GGA-PBEsol predicts that Ge3O8Zn2 in C2/m has a bulk modulus of 161 GPa.

GGA-PBEsol predicts that NiPdSn in P-62m has a mean atomic volume of 15 Å³/atom.